DFT results

9.8 F atoms nm⁻² on initially bare Si0.5Ge0.5(100) with p(2×2) buckled dimers, removal of one surface atom as SiF4(g), 1.23 nm² surface cell / RPBE//r²SCAN+rVV10 (remark: not checked against measurements; a rebuilt layer, which a real surface needn't reach; an upper bound; one random arrangement of the alloy) / lowest-energy removal cost among the sites examined, any ligands taken off the surface: 1.08 eV
(0001) face of beta-Si3N4 bearing, per square nanometer, 6.0 F and 6.0 NH, then modified by adsorption of 4.0 HF per square nanometer, removal of one surface atom as SiF4(g), 1.50 nm² surface cell / r²SCAN+rVV10 (remark: not checked against measurements; a rebuilt layer, which a real surface needn't reach; an upper bound) / lowest-energy removal cost among the sites examined, any ligands taken off the surface: 3.60 eV
4H-SiC(11-20), clean before adsorbing 22.4 O nm⁻², removal of one surface atom as CO2(g), 1.07 nm² surface cell / r²SCAN+rVV10 (remark: not checked against measurements; a lower structure may exist; a rebuilt layer, which a real surface needn't reach; an upper bound) / lowest-energy removal cost among the sites examined, any ligands taken off the surface: 1.65 eV
clean TiO2-terminated tetragonal SrTiO3(001) surface after substitution of 7.4 O nm⁻² by 2 F each, removal of one surface atom as SrF2(g), 1.21 nm² surface cell / HSE06//r²SCAN+rVV10 (remark: not checked against measurements; a rebuilt layer, which a real surface needn't reach; an upper bound; the slab may be too thin) / lowest-energy removal cost among the sites examined, any ligands taken off the surface: 3.86 eV
Ge(111) with a full top-site Cl termination (one Cl per top Ge atom) after adsorbing 6.4 Cl per nm², removal of one surface atom as GeCl4(g), 1.25 nm² surface cell / RPBE//r²SCAN+rVV10 (remark: not checked against measurements; a rebuilt layer, which a real surface needn't reach; an upper bound) / lowest-energy removal cost among the sites examined, any ligands taken off the surface: 0.02 eV
initially bare Si(111), with adatoms and rest atoms (2×2), after adsorbing 2.6 I per nm², removal of one surface atom as SiI2(g), 1.53 nm² cell / RPBE//r²SCAN+rVV10 (remark: not checked against measurements; a rebuilt layer, which a real surface needn't reach; an upper bound) / lowest-energy removal cost among the sites examined, any ligands taken off the surface: 3.75 eV
TiO2(001) (anatase, initially bare) after HBr adsorption to a surface coverage of 5.5 per square nanometer, removal of one surface atom as H2O(g), 1.28 nm² surface cell / r²SCAN+rVV10 (remark: not checked against measurements; a rebuilt layer, which a real surface needn't reach; an upper bound; the starting surface has a lower form) / lowest-energy removal cost among the sites examined, any ligands taken off the surface: 1.12 eV